1. cubic MgPtPdAl (F-43m), (110) surface, 4.4 Å film: r²SCAN+SOC work function Φ 4.21 eV
2. VWFe2, (110)-oriented film, about 8 Å thick, with Ru for the outermost Fe: r²SCAN work function Φ 4.85 eV
3. TiV3 (P4/nmm), (100) surface, 4.5 Å film: r²SCAN work function Φ 3.61 eV
4. Sc5SnTe5 (C2/m), (010) surface, 8.7 Å film: r²SCAN work function Φ 3.84 eV
5. Ru4Ir4Co, (100)-oriented film, about 8 Å thick (on the ordered crystal's own axes): LDA (remark: doubtful) work function Φ 4.66 eV
6. tetragonal CaRhNiSi2 (I-4m2), (100) surface, 5.9 Å film: r²SCAN+rVV10 work function Φ 4.10 eV
7. tetragonal TiNb7 (I4/mmm), (100) surface, 6.9 Å film: HSEsol work function Φ 4.86 eV
8. InAuZrTe3, (010)-oriented film, about 8 Å thick (on the ordered crystal's own axes): LDA work function Φ 4.25 eV